Calculated properties

SnSe, sheet; PET-OMAD-S (machine-learned potential); mean 2D Young's modulus: 38.43 N/m
HfZrSnSe6, two-dimensional structure; PET-OMAD-S (machine-learned potential); mean 2D Young's modulus: 50.34 N/m
manganese thiophosphate, two-dimensional structure; DFT (PBE) (remark: not the ground state); mean 2D Young's modulus: 55.86 N/m; largest on-site spin moment: 4.272 μB
germanium(II) selenide, two-dimensional structure; DFT (LDA); mean 2D Young's modulus: 40.70 N/m
AlBN2, two-dimensional structure; DFT (PBEsol); mean 2D Young's modulus: 147.3 N/m
antimonyl bromide, two-dimensional structure; SevenNet-0 (machine-learned potential); mean 2D Young's modulus: 37.91 N/m
WSSe, two-dimensional structure; WC; mean 2D Young's modulus: 130.1 N/m
Ga2SeS, sheet; DFT (PBEsol); mean 2D Young's modulus: 75.10 N/m
ordered In0.5Ga0.5Te, two-dimensional structure; revPBE; mean 2D Young's modulus: 43.93 N/m
moly disulfide, two-dimensional structure; Stillinger-Weber (force field); mean 2D Young's modulus: 97.65 N/m
HfSe2, sheet; PW91; mean 2D Young's modulus: 66.29 N/m
Bi2Te3, sheet; DFT (LDA); mean 2D Young's modulus: 54.33 N/m
ordered VSe1.5Te0.5, two-dimensional structure; PET-OMat-S (machine-learned potential); mean 2D Young's modulus: 59.93 N/m
tungsten(IV) sulfide, two-dimensional structure; rev-vdW-DF2; mean 2D Young's modulus: 146.2 N/m
AsNbSe4, two-dimensional structure; SevenNet-0 (machine-learned potential) (remark: doubtful); mean 2D Young's modulus: 19.54 N/m
BiSbS3, two-dimensional structure; PET-OMAD-S (machine-learned potential); mean 2D Young's modulus: 54.35 N/m
MoSeTe, two-dimensional structure; DFT (r2SCAN); mean 2D Young's modulus: 95.73 N/m
AlN, sheet; SevenNet-0 (machine-learned potential); mean 2D Young's modulus: 109.7 N/m
InTe, sheet; PET-OMAD-S+D3(BJ) (machine-learned potential); mean 2D Young's modulus: 43.19 N/m
SnS2, sheet; PET-MAD-S 1.6 (machine-learned potential); mean 2D Young's modulus: 67.94 N/m
SnGeSe2, sheet; DFT (PBE); mean 2D Young's modulus: 26.78 N/m
PbBi2Se4, sheet; DFT (PBEsol); mean 2D Young's modulus: 81.67 N/m
ordered AlSe0.5S0.5, two-dimensional structure; MACE-MPA-0 (machine-learned potential); mean 2D Young's modulus: 70.97 N/m
SnSSe, sheet; DFT (r2SCAN); mean 2D Young's modulus: 68.68 N/m
WTe2, sheet; PW91; mean 2D Young's modulus: 86.20 N/m
PbPS3, two-dimensional structure; DFT (r2SCAN); mean 2D Young's modulus: 14.97 N/m
GeSSe, two-dimensional structure; SevenNet-0 (machine-learned potential); mean 2D Young's modulus: 47.08 N/m
Sn2GeS6, two-dimensional structure; DFT (LDA); mean 2D Young's modulus: 83.43 N/m
MoSSe, two-dimensional structure; PET-MAD-S 1.6 (machine-learned potential); mean 2D Young's modulus: 76.19 N/m
Si4N4Cl3Br, sheet; PET-MAD-S 1.6 (machine-learned potential); mean 2D Young's modulus: 245.1 N/m
ordered HfNI0.5Br0.5, two-dimensional structure; SevenNet-0 (machine-learned potential); mean 2D Young's modulus: 102.7 N/m
platinum(IV) selenide, two-dimensional structure; PET-OMat-S (machine-learned potential); mean 2D Young's modulus: 54.86 N/m